Simulation summary

Compound & Theory & Result \\
\hline
hexagonal MoTe₂(0001) on a SiC(110) (F4̄3m) substrate, fit 3 & r2SCAN+rVV10 with HSE06 band edges & Ev(MoTe₂) - Ev(SiC) 0.901 eV; Ec(MoTe₂) - Ec(SiC) -0.114 eV \\
LaCuOS(001) on a K₂Te(110) substrate, fit 2 & r2SCAN+rVV10 with HSE06 band edges & Ev(LaCuOS) - Ev(K₂Te) 0.681 eV; Ec(LaCuOS) - Ec(K₂Te) 0.756 eV \\
NaMgAs(001) on a MgI₂(0001) substrate & r2SCAN+rVV10 with HSE06 band edges & Ev(NaMgAs) - Ev(MgI₂) 3.66 eV; Ec(NaMgAs) - Ec(MgI₂) 1.28 eV \\
Sb₂Te₃(0001) on a MgCl₂(0001) substrate & r2SCAN+rVV10 with HSE06 band edges & Ev(Sb₂Te₃) - Ev(MgCl₂) 4.30 eV; Ec(Sb₂Te₃) - Ec(MgCl₂) -2.49 eV \\